formula; symmetry; system; functional; remark; result
the aqueous half-reaction [NiF3(H2O)3] + e⁻ ⇌ [NiF3(H2O)3]⁻; -; -; PBE0-D3(BJ)/SMD//B3LYP-D4 with no outer waters and a literature proton hydration energy; "the same calculation in ωB97M-V/SMD missed its lab check; the method's mean absolute error on like measurements is 0.38 V"; standard electrode potential vs SHE 1.77 V
amorphous SiO2 of ordinary density, built by bond switching; -; one CO molecule, at one cell's bottleneck, in a ring of 8 Si and 8 O atoms, centred 2.41 Å from the nearest atom of the undisturbed glass, closest contact C to O 2.49 Å, at the transition state; r2SCAN+rVV10; the glass is a bond-switching model; "ω_harm of the guest (highest mode, fixed host) 2150 1/cm; rigid-host harmonic frequency ω of guest mode 2 (in descending order of frequency) 340 1/cm; 3rd highest harmonic frequency of the guest (host atoms fixed) 250 1/cm; guest harm. vib. freq. (4th highest, glass fixed) 210 1/cm; guest harm. vib. freq. (5th highest, glass fixed) 180 1/cm"
gaseous Sb(NMe2)3; -; name: tris(dimethylamido)antimony; binary-encounter-Bethe (BEB) theory on Hartree-Fock orbitals with an ωB97M-V threshold; not checked against measurements; "kiz (Maxwellian, Te = 2 eV) 1.1e-15 m³/s; kiz (Maxwellian, Te = 3 eV) 6.8e-15 m³/s; kiz (Maxwellian, Te = 5 eV) 3.9e-14 m³/s; kiz (Maxwellian, Te = 10 eV) 1.9e-13 m³/s"
amorphous HfO2 with 6.7 OH/nm²; -; "reaction O-H* + Ru(EtCp)2 → O-Ru(EtCp)* + EtCpH (Ru(EtCp)2 = bis(ethylcyclopentadienyl)ruthenium) at a full inhibitor layer of acetylacetone (enol) (bound by Hacac + OH* → C5H7O2* + H2O; 3.3 per nm²), less one molecule per cell,, 1.19 nm² slab cell, gas phase at 10 Pa"; transition-state theory on r2SCAN+rVV10; "not checked against measurements; a higher saddle may lie on the way; from a constrained structure, not a true saddle; one patch of a glass that a learned potential made; with estimated vibrations"; "common logarithm of the rate coefficient for the reverse process (per second) at 250 °C 7.5; decadic logarithm of the reaction probability per incident molecule at 250 °C -28.2"
gaseous WFCl5; -; name: pentachlorofluorotungsten; B2GP-PLYP-D3(BJ)//ωB97X-D3(BJ); not checked against measurements; "ionisation energy (vertical) 11.24 eV; adiabatic IP 10.26 eV; vertical first electron affinity 3.73 eV; AEA 3.97 eV; vertical detachment energy (VDE) of the anion 4.08 eV"
reaction hfac* + O* → CF3C(O)CC(CF3)O* + OH* on Rh(211); -; hfac: hexafluoroacetylacetonate; RPBE//rev-vdW-DF2; the barrier may be too low, as DFT didn't follow the whole path; ΔE‡ from the separately adsorbed reactants 0.92 eV
h-BN; P63/mmc; point defect Li_i; r2SCAN+rVV10; a lower state may be missing; "unpaired-spin count for q = +1 0.0; unpaired-spin count for q = 0 1"
β-Si3N4; P63/m; O on N's site next to P on Si's site, charge -1, spin 1/2, on the N site with 3 Si at a mean 1.73 Å, about C1 symmetry, nucleus: N with 3 Si at 1.72 to 1.74 Å, 3.03 Å from the atom with the most spin; hybrid DFT (HSE06); this charge is never the stable one; "isotropic part of the nitrogen-14 hyperfine tensor 4.74 MHz; ¹⁴N anisotropic hyperfine constant b (A∥ = a + 2b) 1.77 MHz; ¹⁴N NQCC -2.45 MHz; η 0.15; net unpaired spin inside the atomic Voronoi polyhedron 0.043 electrons; s contribution to the site's PAW-sphere spin magnetisation 0.002 electrons"